Calculated properties

| compound | system | method | remark | result |
|---|---|---|---|---|
| amorphous SiO$_2$ with 4.1×10¹⁴ OH/cm² | reaction [C8H17O3P]H* + Hf(NMe2)4 → [C8H17O3P]Hf(NMe2)3* + HNMe2 (Hf(NMe2)4 = tetrakis(dimethylamido)hafnium) at a full inhibitor layer of octylphosphonic acid (bound by OctPO3H2 + OH* → PC8H18O3* + H2O; 4.1 per nm²), slab cell with a surface area of 1.45 nm² | r²SCAN+rVV10 | one patch of a glass that a learned potential made; the slab has a lower form | reacting H-N distance at the transition state 1.03 Å; reacting Hf-O distance at the transition state 2.90 Å; reacting O-H distance at the transition state 1.86 Å; reacting Hf-N distance at the transition state 2.19 Å |
| amorphous HfO$_2$ with 6.7×10¹⁴ OH/cm² | reaction O-H* + Hf(NMe2)4 → O-Hf(NMe2)3* + HNMe2 (Hf(NMe2)4 = tetrakis(dimethylamido)hafnium) at a full inhibitor layer of phenylphosphonic acid (bound by PhPO3H2 + OH* → PC6H5O3* + H* + H2O; 3.3 per nm²), slab cell with a surface area of 1.19 nm² | r²SCAN+rVV10 | one patch of a glass that a learned potential made | reacting H-N distance at the transition state 1.35 Å; reacting Hf-O distance at the transition state 2.34 Å; reacting O-H distance at the transition state 1.16 Å; reacting Hf-N distance at the transition state 2.23 Å |
| a-Si$_3$N$_4$ slab terminated by NH$_2$ (4.3 nm⁻²) and NH (4.3 nm⁻²) | reaction N-H* + Hf(NMe2)4 → N-Hf(NMe2)3* + HNMe2 (Hf(NMe2)4 = tetrakis(dimethylamido)hafnium) at a full inhibitor layer of (3-aminopropyl)triethoxysilane (bound by APTES → SiC9H22NO3* + H*; 1.7 per nm²), less one molecule per cell,, slab cell with a surface area of 1.16 nm² | r²SCAN+rVV10 | one patch of a glass that a learned potential made; the slab has a lower form | reacting H-N distance at the transition state (shortest of 4) 1.02 Å; reacting H-N distance at the transition state (longest of 4) 3.85 Å; reacting Hf-N distance at the transition state (shorter of two) 2.36 Å; reacting Hf-N distance at the transition state (longer of two) 2.52 Å |
| pristine W(110) | reaction [C4H10O3Si]H* + HfCp(NMe2)3 → [C4H10O3Si]Hf(C5H5)(NMe2)2* + HNMe2 (HfCp(NMe2)3 = (cyclopentadienyl)tris(dimethylamido)hafnium) at a full inhibitor layer of butyltrihydroxysilane (bound by Si(nBu)(OH)3 → SiC4H11O3* + ½ H2; 5.4 per nm²), less one molecule per cell,, slab cell with a surface area of 1.48 nm² | r²SCAN+rVV10 | an unconfirmed saddle; the reference layer relaxed to a lower form | reacting H-N distance at the transition state 1.07 Å; reacting Hf-O distance at the transition state 2.95 Å; reacting O-H distance at the transition state 1.58 Å; reacting Hf-N distance at the transition state 2.26 Å |